rev-vdW-DF2 gives the ALD surface step BH3* + Cl* → BH2* + HCl* on Mo(110) with 5.3 nm⁻² of preadsorbed Cl (slab area 1.12 × 10⁻¹⁴ cm² per cell) (remark: not checked against measurements; the layer rearranges into a higher form than its reference, and a lower one may exist; an adsorbed state may be short-lived) a ΔE of reaction with adsorbates at infinite separation of 1.60 eV. optB88-vdW//rev-vdW-DF2 predicts that the reaction CH2CHCHCH* + O* → CHCHCHCH* + OH* on the Ru(0001) surface (remark: not checked against measurements) has a ΔE of reaction with adsorbates at infinite separation of 0.41 eV. ωB97M-V//r²SCAN+rVV10 gives the reaction C5H9O2* + H* → tBuCOOH at a full inhibitor layer of pivalic acid (bound by tBuCOOH + OH* → C5H9O2* + H2O; 2.8 per nm²) on a-SiO2 with an OH site density of 4.1 sites/nm² (1.45 nm² of surface per supercell) (remark: r2SCAN+rVV10 missed its lab check on layers' densities and losses; one patch of a glass that a learned potential made; the slab has a lower form) a reaction energy before product desorption of 1.19 eV, a reaction energy ΔE, products fully separated of 2.05 eV and an E_des of the gaseous product of 0.86 eV.